Simulation summary

1. orthorhombic Ti-Ta-Nb-Co compound TiTa2NbCo8 [No. 25], neutral Ti-on-Ta antisite (next to 12 Co, 2 Ta and 2 Ti), 24 atoms per supercell: DFT (r2SCAN) (remark: doubtful) DOS within ~0.4 eV of EF 1.077 states/eV per atom, spin polarisation of the electronic states near the Fermi level -4.07 %, total spin magnetic moment of the cell 22.1 μ_B, largest atomic spin magnetic moment 1.578 μ_B
2. tetragonal Ru-Co-Cu-Al compound Ru2CoCu2Al5 [No. 99], neutral Al-on-Ru antisite (next to 8 Al, 1 Co and 5 Ru), 40 atoms per supercell: mBEEF DOS within ~0.4 eV of EF 0.234 states/eV per atom, spin polarisation of the electronic states near the Fermi level 9.30 %, total spin magnetic moment of the cell 1.999 μ_B, largest atomic spin magnetic moment 0.848 μ_B